Simulation summary

formula; case; method; remark; result
clean NiSi(010) slab (Miller indices referred to the Pnma cell with b shortest); Cl atom (bonded to Hf) of intact adsorbed HfCl4, coverage 0.89 per nm²; r2SCAN ΔSCF on r2SCAN+rVV10 geometries; "not checked against measurements; the thin slab distorts; the surface is metastable, as it has a lower form"; "core-level Cl 2p3/2 binding-energy shift (relative to Cl bonded to Hf in gaseous HfCl4, after adding the adsorbate-free surface's work function) -2.61 eV; initial-state part of the Cl 2p3/2 shift (relative to Cl bonded to Hf in gaseous HfCl4, after adding the adsorbate-free surface's work function) -0.62 eV; final-state (screening) part of the Cl 2p3/2 shift (relative to Cl bonded to Hf in gaseous HfCl4, after adding the adsorbate-free surface's work function) -1.99 eV"
α-cristobalite SiO2(101) with 4.9 single silanols per nm²; "Cl atom (in Cl3H3MoN2; bonded to Mo; one of 2 alike) of the adsorbed product of the step O-MoCl4* + N2H4 → O-MoCl3(NHNH2)* + HCl (earlier: MoCl5 binds at O-H and loses Cl as HCl), coverage 0.61 per nm²"; PBEsol ΔSCF on r2SCAN+rVV10 geometries; "not checked against measurements; the product may have lower forms"; core-level Cl 2p3/2 binding-energy shift (relative to Cl bonded to H in gaseous HCl) -2.42 eV
bare RuAl(110); Cl atom (bonded to H, and to Ru of the surface) of intact adsorbed HCl, coverage 1.00 per nm²; r2SCAN ΔSCF on r2SCAN+rVV10 geometries; "not checked against measurements; at best metastable, as a reacted form is lower"; "core-level Cl 2p3/2 binding-energy shift (relative to Cl bonded to H in gaseous HCl, after adding the adsorbate-free surface's work function) -1.93 eV; initial-state part of the Cl 2p3/2 shift (relative to Cl bonded to H in gaseous HCl, after adding the adsorbate-free surface's work function) 1.58 eV; final-state (screening) part of the Cl 2p3/2 shift (relative to Cl bonded to H in gaseous HCl, after adding the adsorbate-free surface's work function) -3.51 eV"
clean monoclinic HfO2(-111) surface; Cl atom (bonded to Ti) of intact adsorbed TiCl4, coverage 0.76 per nm²; PBEsol ΔSCF on r2SCAN+rVV10 geometries; not checked against measurements; core-level Cl 2p3/2 binding-energy shift (relative to Cl bonded to Ti in gaseous TiCl4) -1.69 eV